DFT results

When AlZrO2N (R3m) is calculated with r2SCAN, the net moment is 0.0 μB per atom. We ran r2SCAN on Ga2Co4FeMo (P4/mmm) and found that its net moment is 1.0 μB per atom. We ran r²SCAN+rVV10 on TcNa2I6 (C2/m) and found that its net moment is 0.0 μB per atom. When GaIn2Au2 (P63/mmc) is calculated with r2SCAN, the net moment is 0.0 μB per atom. When rutile SnO2 is calculated with HSE06, the net moment is 0.0 μB per atom. We ran PBE on ZnNiTi (P63/mmc) and found that its net moment is 0.0 μB per atom. We ran PBE on Ga6Pd7U4 (Im-3m) and found that its net moment is 0.0 μB per atom. We ran r²SCAN+rVV10 on MnP2O7 (P21) and found that its net moment is 0.0 μB per atom.